DFT results

Re2Al (space group I4/mmm), (103) surface | RPBE | work function: 4.92 eV
Be2IrCo (space group Fm-3m), (110) surface | r²SCAN | work function: 4.91 eV
IrZrHf (space group Fmmm), (331) surface | r²SCAN | work function: 3.73 eV
AlGaFe (space group Pmmm), (010) surface | r²SCAN | work function: 4.76 eV